GGA-PBEsol run on La2Ag2SiZn (P3m1, trigonal) finished: stiffness matrix element C33 = 69.89 GPa, stiffness matrix element C44 = 2.80 GPa, ħω_p (directional average) = 3.073 eV, free-carrier plasma energy in the ab plane = 3.004 eV, c-axis unscreened plasma energy = 3.208 eV, ρ0λ averaged over transport directions = 16.38 10⁻¹⁶ Ω m²
GGA-PBEsol run on Pt3Nb2Ta (P4/mmm, tetragonal) finished: stiffness matrix element C33 = 444.2 GPa, stiffness matrix element C44 = 165.9 GPa, ħω_p (directional average) = 6.490 eV, free-carrier plasma energy in the ab plane = 6.735 eV, c-axis unscreened plasma energy = 5.971 eV, ρ0λ averaged over transport directions = 8.340 10⁻¹⁶ Ω m²
HSE06 run on TiSrP2O8 (P-3, trigonal) finished: stiffness matrix element C33 = 76.85 GPa, stiffness matrix element C44 = 19.79 GPa, Hill-averaged Poisson ratio = 0.295, isotropic aggregate VP = 4.639 km/s, speed of sound (shear waves, polycrystal) = 2.500 km/s, elastic Debye temperature θD = 354.4 K
r²SCAN run on TiMgTeO6 (P312, trigonal) finished: stiffness matrix element C33 = 162.1 GPa, stiffness matrix element C44 = 52.89 GPa, Hill-averaged Poisson ratio = 0.279, isotropic aggregate VP = 6.710 km/s, speed of sound (shear waves, polycrystal) = 3.713 km/s, elastic Debye temperature θD = 550.7 K
rVV10 run on Ge2Bi2S2Te3 (R3m, rhombohedral) finished: stiffness matrix element C33 = 37.81 GPa, stiffness matrix element C44 = 16.72 GPa, Hill-averaged Poisson ratio = 0.306
GGA-PBEsol run on Ta5TiC6 (P-3m1, trigonal) finished: stiffness matrix element C33 = 564.2 GPa, stiffness matrix element C44 = 256.6 GPa, Hill-averaged Poisson ratio = 0.227, isotropic aggregate VP = 6.875 km/s, speed of sound (shear waves, polycrystal) = 4.084 km/s, elastic Debye temperature θD = 609.5 K
GGA-PBEsol run on Cu2LaSi3 (P6/mmm, hexagonal) finished: stiffness matrix element C33 = 229.8 GPa, stiffness matrix element C44 = 52.39 GPa, Hill-averaged Poisson ratio = 0.318, isotropic aggregate VP = 5.424 km/s, speed of sound (shear waves, polycrystal) = 2.800 km/s, elastic Debye temperature θD = 372.2 K
GGA-PBEsol run on SnSi2 (I-4m2, tetragonal) finished: stiffness matrix element C33 = 112.8 GPa, stiffness matrix element C44 = 52.88 GPa, Hill-averaged Poisson ratio = 0.245, hardness (Vickers, empirical estimate) = 6.526 GPa, isotropic aggregate VP = 5.685 km/s, speed of sound (shear waves, polycrystal) = 3.302 km/s
HISS run on ordered Ba2Mg0.5Cd0.5 (P4/mmm, tetragonal) finished: stiffness matrix element C33 = 20.27 GPa, stiffness matrix element C44 = 8.80 GPa, Hill-averaged Poisson ratio = 0.210, isotropic aggregate VP = 2.604 km/s, speed of sound (shear waves, polycrystal) = 1.578 km/s, elastic Debye temperature θD = 141.1 K
GGA-PBEsol run on PtKRbF6 (P312, trigonal) finished: stiffness matrix element C33 = 15.86 GPa, stiffness matrix element C44 = 7.88 GPa, Hill-averaged Poisson ratio = 0.323, isotropic aggregate VP = 2.582 km/s, speed of sound (shear waves, polycrystal) = 1.319 km/s, elastic Debye temperature θD = 161.2 K
GGA-PBEsol run on Al6Ga2Ru (P-62m, hexagonal) finished: stiffness matrix element C33 = 130.1 GPa, stiffness matrix element C44 = 44.02 GPa, Hill-averaged Poisson ratio = 0.284, isotropic aggregate VP = 5.901 km/s, speed of sound (shear waves, polycrystal) = 3.240 km/s, elastic Debye temperature θD = 428.3 K
GGA-PBEsol run on Al7AgLa2 (P-4m2, tetragonal) finished: stiffness matrix element C33 = 135.0 GPa, stiffness matrix element C44 = 37.46 GPa, Hill-averaged Poisson ratio = 0.289, isotropic aggregate VP = 5.269 km/s, speed of sound (shear waves, polycrystal) = 2.868 km/s, elastic Debye temperature θD = 347.4 K
GGA-PBEsol run on AgLuLi (P-62m, hexagonal) finished: stiffness matrix element C33 = 70.39 GPa, stiffness matrix element C44 = 19.97 GPa, maximum zone-centre phonon frequency ω_max of the modelled cell = 383.8 cm^-1, Hill-averaged Poisson ratio = 0.379, isotropic aggregate VP = 3.105 km/s, speed of sound (shear waves, polycrystal) = 1.369 km/s
GGA-PBEsol run on Ga3NPSb (P3m1, trigonal) finished: stiffness matrix element C33 = 155.1 GPa, stiffness matrix element C44 = 30.01 GPa, Hill-averaged Poisson ratio = 0.314, isotropic aggregate VP = 4.722 km/s, speed of sound (shear waves, polycrystal) = 2.459 km/s, elastic Debye temperature θD = 304.2 K
GGA-PBEsol run on BaFe2PAs (I4mm) finished: stiffness matrix element C33 = 106.4 GPa, stiffness matrix element C44 = 56.34 GPa, Hill-averaged Poisson ratio = 0.254, isotropic aggregate VP = 5.019 km/s, speed of sound (shear waves, polycrystal) = 2.881 km/s, elastic Debye temperature θD = 363.8 K
GGA-PBEsol run on CaSWO6 (P3, trigonal) finished: stiffness matrix element C33 = 64.30 GPa, stiffness matrix element C44 = 31.43 GPa, Hill-averaged Poisson ratio = 0.290, isotropic aggregate VP = 4.369 km/s, speed of sound (shear waves, polycrystal) = 2.375 km/s, elastic Debye temperature θD = 332.5 K